non-crystalline Ga-Zn oxide of metal composition Ga:Zn = 1:1, Ga atom (bonded to 3 O and 1 H; to 4 O without the defect; 1.80 Å from the defect) at an O vacancy holding two H (charge +2; as one H on metal and a hydroxyl; the missing O was bonded to 2 Ga and 1 Zn; nearest metals Ga at 1.9 Å, Ga at 1.9 Å, Ga at 3.5 Å, Zn at 3.8 Å and Ga at 3.8 Å)
functional: r2SCAN meta-GGA
remark: not checked against measurements; a learned potential made the glass; includes a lasting rearrangement of the glass; without the cell's charged background, about 0.2 eV higher per unit of positive charge; with the core hole its sign may differ
Ga 1s binding energy shift in the initial-state approximation, relative to the Ga mean in the pristine film: 0.92 eV
initial-state gallium 1s core-electron binding energy minus that of the same atom without the defect: 0.71 eV

hexagonal La₂O₃(0001) dosed from the pristine state to 7.5 adsorbed HBr per nm², removal of one surface atom as LaBr3(g), 1.20 nm² cell
functional: rev-vdW-DF2//r²SCAN+rVV10
remark: not checked against measurements; a rebuilt layer, which a real surface needn't reach; an upper bound
energy required for removal at the least strongly held site found, any ligands being taken from the surface: 6.38 eV

COOH adsorbed on Mo(321) precovered with 3.0 (CH3)3CN per nm², 1.67 nm² cell
functional: rev-vdW-DF2
remark: this method missed its lab check on clean surfaces; the layer rearranges into a lower form than its reference; the search may have missed a lower arrangement of the layer; the clean surface's cell may differ in width
shift in adsorption energy vs. the clean surface (positive if weaker): 0.28 eV

bare Si0.5Ge0.5(100), with buckled dimers (p(2×2)), etch step SF6(g) → 2 F (each on 1 Si) + SF4 (on 1 Ge), where the SF4 is held only through its F, with no bond from its S to the surface (SF6 breaking its S-F bond), 1.22 nm² cell
functional: rev-vdW-DF2//r²SCAN+rVV10
remark: not checked against measurements; one random arrangement of the alloy
adsorption energy E_ads before reaction (negative = exothermic): -0.24 eV
product energy relative to the separated reactants: -4.75 eV

N₂H₄* on Rh(111) at an EtCp precoverage of 1.9 nm⁻², 1.57 nm² cell
functional: rev-vdW-DF2
remark: this method missed its lab check on clean surfaces; the clean surface's cell may differ in width
shift in adsorption energy vs. the clean surface (positive if weaker): 0.45 eV

MoOCl₄(a) → MoOCl₃(a) + Cl(a) on Si-terminated t-MoSi₂(112) predosed to a coverage of 5.6 I atoms/nm², 1.24 nm² cell
functional: harmonic transition-state theory on rev-vdW-DF2
remark: this method missed its lab check on clean surfaces' barriers; the surface itself rearranges; the layer rearranges into a higher form than its reference, and a lower one may exist; the search may have missed a lower arrangement of the layer; any barrier to entering the layer is left out; may be too fast, as any rise to the separated fragments isn't counted
decadic logarithm of the reactive sticking coefficient at 300 °C in the absence of blocking by the layer: 0.0

nitrogen vacancy (V_N) in the vicinity of the Al₂O₃/Al₀.₂₅Ga₀.₇₅N(0001) interface, 6.1 Å into the Al0.25Ga0.75N from interface 2, the N face, (000-1), of Al0.25Ga0.75N against Al2O3, at a site bonded to 4 Ga
functional: HSE06 hybrid DFT
remark: one site in one model; not converged with the cell's size; this method missed its lab check
ΔQ between the relaxed geometries of charge states +3 and +1: 7.4 amu^½ Å

amorphous In-Ga-Zn oxide (In:Ga:Zn = 1:1:4), O atom (bonded to 1 In, 1 Ga and 2 Zn; to 1 Ga and 3 Zn without the defect; 2.77 Å from the defect) at interstitial H (charge -1; as H on metal; nearest metals Zn at 1.6 Å, Zn at 1.7 Å, Ga at 3.0 Å, Ga at 3.1 Å and Zn at 3.6 Å)
functional: r2SCAN meta-GGA
remark: such values missed their lab check; a learned potential made the glass; usually not the lowest form at this charge
electric quadrupole coupling constant C_Q of the O-17 nucleus: -3.24 MHz
electric-field-gradient (EFG) asymmetry η: 0.73

amorphous mixed oxide of indium, gallium and zinc in the atomic proportions 1:4:1, O atom (bonded to 1 Ga and 2 Zn; 2.44 Å from the defect) at an O vacancy holding one H (charge -1; as H on metal; the missing O was bonded to 3 Ga and 1 Zn; nearest metals Ga at 1.5 Å, Ga at 1.8 Å, Zn at 2.2 Å, Ga at 2.4 Å and Zn at 3.4 Å)
functional: r2SCAN meta-GGA
remark: such values missed their lab check; a learned potential made the glass; it may ionize in a larger cell; metals trap two of the electrons, and in HSE06 such forms are almost never as stable as charge +1
electric quadrupole coupling constant C_Q of the O-17 nucleus: 5.32 MHz
electric-field-gradient (EFG) asymmetry η: 0.31

gas-phase ligand exchange Ti(N(CH3)2)4 + Al(CH3)2Cl → Ti(N(CH3)2)3Cl + Al(N(CH3)2)(CH3)2
functional: ωB97M-V//ωB97X-D3(BJ)
remark: not checked against measurements
ΔH_rxn at 298 K: -33.5 kJ mol⁻¹
ΔrG(100 °C, 1 bar): -29.1 kJ mol⁻¹
ΔrG(200 °C, 1 bar): -28.5 kJ mol⁻¹
ΔrG(300 °C, 1 bar): -28.1 kJ mol⁻¹
ΔrG(400 °C, 1 bar): -27.8 kJ mol⁻¹

(111) face of bare nickel, ordered monolayer of the thiol C11H24S (R-SH → RS* + ½ H2, R = undecyl), 5.5 molecules per nm², 2 per cell
functional: BEEF-vdW on rev-vdW-DF2 geometries
remark: not checked against measurements
energy of reaction per attached molecule starting from the unfunctionalised substrate and the gas (negative if downhill): -1.86 eV
work function of the surface without the monolayer: 5.28 eV

cubic indium oxide, Bi at the In position (Bi_In), C2-symmetric In site, charge +2, no free-carrier scattering, 1e20 defects/cm³
functional: HSE06 (partly with r²SCAN force constants) + T-matrix and Boltzmann transport
remark: the same calculation in r2SCAN missed its lab check on dopants that give free carriers; the defect's scattering is probably a little low
mean phonon-defect scattering rate at 0.5 THz (force-constant perturbation only): 0.0094 ns⁻¹
mean phonon-defect scattering rate at 1 THz (force-constant perturbation only): 0.15 ns⁻¹
mean phonon-defect scattering rate at 1.5 THz (force-constant perturbation only): 0.79 ns⁻¹
mean phonon-defect scattering rate at 2 THz (force-constant perturbation only): 2.7 ns⁻¹
mean phonon-defect scattering rate at 3 THz (force-constant perturbation only): 23 ns⁻¹
mean phonon-defect scattering rate at 4 THz (force-constant perturbation only): 35 ns⁻¹

Si(110) surface with all other sites capped by H, band of the Si-H stretch of SiH bonded to three Si (the higher in wavenumber of 2 such; one mode per cell) at the reacting site after the step SiH3CH3(g) → SiH3* + CH3* (at two bonded surface atoms (bare Si and bare Si)), 1.3 nm² cell
functional: rev-vdW-DF2
remark: the product may have lower forms
avg. bond length (stretching bonds): 1.502 angstrom

amorphous mixed oxide of indium, gallium and zinc in the atomic proportions 5:1:6, Zn atom (bonded to 4 O; 3.05 Å from the defect) at an O vacancy (charge 0; the missing O was bonded to 2 In and 2 Zn; nearest metals In at 1.7 Å, Zn at 1.7 Å, In at 2.4 Å, Zn at 2.7 Å and Zn at 3.1 Å)
functional: HSE06 on r²SCAN geometries
remark: such values missed their lab check; a learned potential made the glass
QCC C_Q for Zn-67: 12.6 MHz

monoclinic hafnium oxide, C–La complex (C_O–La_Hf), on the O site with 3 Hf neighbours at a mean 2.08 Å, net spin 2 μB at charge +1 and 1 μB at charge 0, in a metastable form at charge 0
functional: r²SCAN + one-dimensional multiphonon theory with HSE06 coupling
remark: it has rearranged away from the named sites; one charge is never the lowest (negative U); the host also self-traps holes; from an extrapolated curve; such values missed their lab check badly, and real capture can be far faster
direct MPE hole capture cross section at room temperature (initial charge 0): 2.7e-18 cm²

Sn on Ga's site with added F near the interface of amorphous HfO2 on amorphous InGaZnO4, 1.1 Å into the amorphous InGaZnO4 from interface 1
functional: HSE06 hybrid DFT
remark: one site in one model; a lower state of another sort isn't counted; the passivant doesn't stay bonded at the defect; includes a wider rearrangement of the stack; not checked against measurements
binding energy (positive if bound) relative to interstitial F 5.0 Å into the amorphous InGaZnO₄, Fermi level at the VBM of amorphous InGaZnO₄: 3.61 eV
binding energy (positive if bound) relative to interstitial F 5.0 Å into the amorphous InGaZnO₄, Fermi level at mid-gap of amorphous InGaZnO₄: 0.99 eV

clean (111) surface of platinum, C atom (in C11H10Co2O5; bonded to 2 C and 2 Co) of the adsorbed product of the step CCTBA → CO* + C11H10Co2O5* (CCTBA dissociates at its Co-C bond), coverage 0.94 per nm²
functional: r²SCAN+rVV10
remark: the program warned about the relaxation's electronic state; the product may have lower forms
C-C bond length (min): 1.37 angstrom
d_max(C–C): 1.52 angstrom
shortest C–Co bond length: 1.92 angstrom
longest C–Co bond: 2.08 angstrom
height h above the top non-H atom of the adsorbate-free slab: 3.2 angstrom

β-gallium oxide in C2/m, P at the O position (P_O), on the O site with 3 Ga neighbours at a mean 1.91 Å, net spin 0 μB at charge +1 and 1 μB at charge 0, in a metastable form at charge +1
functional: DD-r²SCAN + one-dimensional multiphonon theory with HSE06 coupling
remark: a lower electronic state was found; one charge is never the lowest (negative U); one vibration describes it poorly; from an extrapolated curve; other routes probably dominate; such values missed their lab check badly, and real capture can be far faster
direct nonradiative multiphonon electron capture cross section at room temperature, initial charge state +1: 1.7e-17 cm²

amorphous In-Ga-Zn oxide (In:Ga:Zn = 3:1:1), Zn atom (bonded to 5 O; 2.95 Å from the defect) at interstitial H (charge -1; as a hydroxyl; nearest metals Zn at 2.5 Å, In at 2.6 Å, In at 2.6 Å, Ga at 2.6 Å and In at 2.9 Å)
functional: r2SCAN meta-GGA
remark: such values missed their lab check; a learned potential made the glass; metals trap two of the electrons, and in HSE06 such forms are almost never as stable as charge +1; includes a lasting rearrangement of the glass
QCC C_Q for Zn-67: -22.1 MHz
electric-field-gradient (EFG) asymmetry η: 0.42

fluorinated hexagonal (wurtzite) ZnO(10-10) with a surface F density of 11.9 nm⁻², W atom (in F6W; bonded to 6 F, and to O of the surface) of reacted WF6 (split into F5W (on O and Zn) and F (on Zn)), coverage 0.75 per nm²
functional: PBEsol ΔSCF on r²SCAN+rVV10 geometries
remark: its lab check passed, but had no case like this; the surface is metastable, as it has a lower form; its calibration, in a metal, may not carry over; other products may be lower; less sure, as electrons probably drifted into a level that the hole pulls down; functionals disagree widely; less sure for a transition metal in a compound
W 4f7/2 BE (vs. E_vac of the adsorbate-free surface, one-point calibration to experiment): 43.16 eV

theta-alumina in C2/m, diffusion of Al-site Zn via Al vacancies, path: the lowest for long-range travel along one line, charge -4
functional: r2SCAN meta-GGA
remark: the pair may not be bound; a rival form or path lies close; not checked against measurements
migration barrier at a hydrostatic volumetric strain of -1.5%: 2.461 eV
migration barrier at a hydrostatic volumetric strain of +1.5%: 2.002 eV
hopping barrier for (001) biaxial strain of -2%: 2.799 eV
hopping barrier for (001) biaxial strain of +2%: 1.655 eV
diffusion barrier under uniaxial [100] loading, strain -1%: 2.185 eV
diffusion barrier under uniaxial [100] loading, strain +1%: 2.265 eV

the reaction W((CH3)3CN)2(N(CH3)2)2(g) + 3 H2(g) → W(s) + 4 HCN(g) + 8 CH4(g)
functional: r²SCAN+rVV10//rev-vdW-DF2
remark: this method missed its lab check, putting depositions too far uphill
ΔE_elec of reaction: 2.74 eV
reaction free energy at 200 °C with each gas at 1 bar: -3.50 eV
reaction free energy at 300 °C with each gas at 1 bar: -4.72 eV
reaction free energy at 400 °C with each gas at 1 bar: -5.92 eV

amorphous silicon nitride with excess silicon and 13 at.% incorporated H (SiN:H, simulated as Si₅₂N₅₆H₁₆), reaction Si-H + HCl → Si-Cl + H2 of one molecule with one Si-H bond, lowest found in a search over such bonds
functional: PBE0-D3(BJ) on r²SCAN+rVV10 geometries
remark: barely checked against measurements; the glass is a bond-switching model; probably about 0.2 eV too low, to judge by coupled cluster on molecules; the molecule may have easier ways to react
ETS (vs. free gas + empty glass): 0.18 eV

Sc-doped rutile TiO₂ with 2 Sc replacing Ti and 1 O vacancy per 24 formula units, lowest arrangement found, stress-free, space group P1, the ideal rutile cell's axes a ≤ b
functional: DFT-LDA
remark: not checked against measurements; the cell is polar, so this may be a frozen ferroelectric's response; undoped rutile TiO2 comes out much too soft; includes local shifts around the defects
ionic dipole moment per unit volume from formal charges: 1.6 μC/cm²

amorphous mixed oxide of indium, gallium and zinc in the atomic proportions 2:3:1, O atom (bonded to 1 In, 2 Ga and 1 Zn; 2.75 Å from the defect) at an O vacancy with one H 2.9 Å away (charge -1; as H on metal; the missing O was bonded to 1 In and 2 Ga; the metals nearest to the vacant site are Ga at 1.4 Å, Ga at 1.6 Å, In at 2.2 Å, Ga at 2.8 Å and Ga at 3.5 Å)
functional: r2SCAN meta-GGA
remark: not checked against measurements; a learned potential made the glass; metals trap two of the electrons, and in HSE06 such forms are almost never as stable as charge +1; without the cell's charged background, about 0.2 eV higher per unit of positive charge; with the core hole its sign may differ
O 1s binding energy shift in the initial-state approximation, relative to the O mean in the pristine film: 0.32 eV
initial-state oxygen 1s core-electron binding energy minus that of the same atom without the defect: -0.09 eV

amorphous mixed oxide of indium, gallium and zinc in the atomic proportions 1:2:1, Ga atom (bonded to 4 O; 2.87 Å from the defect) at an O vacancy (charge +2; the missing O was bonded to 2 Ga and 1 Zn; nearest metals Zn at 2.1 Å, Ga at 2.3 Å, Ga at 2.9 Å, Ga at 3.0 Å and Zn at 3.7 Å)
functional: r2SCAN meta-GGA
remark: not checked against measurements; a learned potential made the glass; without the cell's charged background, about 0.2 eV higher per unit of positive charge; with the core hole its sign may differ
Ga 1s binding energy shift in the initial-state approximation, relative to the Ga mean in the pristine film: -0.24 eV
initial-state gallium 1s core-electron binding energy minus that of the same atom without the defect: -0.19 eV

4H-silicon carbide, Mg–Si complex (Mg_Si–Si_C), 4H polytype, charge +1, spin 1/2, on the hexagonal site of Si and the quasi-cubic site of C, about Cs symmetry, nucleus: Si with 4 C at 1.88 to 1.89 Å, 5.0 Å from the atom with the most spin, mean of 2 alike
functional: r²SCAN on HSE06 geometries
remark: this charge is never the stable one
N↑ − N↓ in the atom's Voronoi cell: 0.014 electrons

sublimation 1/2 Ga2(C12H26N2O2)2(Me)2(s) → GaC13H29N2O2(g) (C12H26N2O2 has SMILES CN(C)CCN(CC(C)(C)[O-])CC(C)(C)[O-]), molecular crystal, space group P21/c, 2 formula units per primitive cell, hypothetical packing copied from the Al analogue
functional: r²SCAN+rVV10//rev-vdW-DF2
remark: the same calculation in rev-vdW-DF2 missed its lab check on differences between like compounds
magnitude of the static lattice energy (vibrations neglected): 160.5 kJ mol⁻¹
sublimation enthalpy at 298 K from the static energy with a −2RT correction: 155.6 kJ mol⁻¹

the reaction Si3H8* → SiH3SiH2SiH2* + H* on Co/Si-terminated CoSi(100) precovered with 2.6 acac per nm², 1.56 nm² cell, acac: acetylacetonate
functional: rev-vdW-DF2
remark: this method missed its lab check on clean surfaces' barriers
reverse barrier height, Eb,rev, from products at infinite separation on the surface: 0.61 eV
ETS relative to the gas-phase reactant: -0.88 eV

reaction of [TaO(OH)₃(H₂O)₂] with C₉H₇NO in water to give [Ta(C₉H₆NO)(OH)₄] and 2 H₂O, ligand, in any protonation state: 8-hydroxyquinolinate
functional: r²SCAN-D4/SMD//B3LYP-D4 with no outer waters
remark: not checked against measurements, and ωB97M-V/SMD's mean absolute error on binding constants is 9.3 log units
log_10 K (25 °C): 8.8

aqueous cleavage of the Si-Si bond of SiH(OSiH3)2-SiH3 (a cluster model of silicon's native oxide) by HF with H3O⁺, 3 further explicit waters, etchant at 1 mol/L, its parts already together, associative path
functional: r²SCAN-D4/SMD//B3LYP-D4
remark: this method missed its lab check
Gibbs energy change ΔG for forming the prereaction complex from the separated reactants at 25 °C: 37.0 kJ mol⁻¹
Gibbs activation energy ΔG‡ of TS1 measured from the separate reactants (2 H transfers with formation of the Si-F bond, 25 °C): 66.1 kJ mol⁻¹
Gibbs free energy of the intermediate (adduct) relative to the separated reactants at 25 °C: 61.8 kJ mol⁻¹
TS2 free energy referenced to the infinitely separated reactants (Si–Si bond rupture and H transfer, 25 °C): 125.6 kJ mol⁻¹
free energy of the product complex with respect to the isolated reactants at 25 °C: -97.0 kJ mol⁻¹

interstitial H near the interface of amorphous La2O3 on amorphous SiO2, 3.1 Å into the amorphous La2O3 from interface 1, bonded to 1 La + 1 O at charge +1, bonded to 3 La at charge -1
functional: HSE06 hybrid DFT
remark: one site in one model; the H stays a proton, with its electrons on the stack's own atoms; this method missed its lab check
isotropic part of the 139La hyperfine tensor at the atom with the largest spin, charge state 0: 345.0 MHz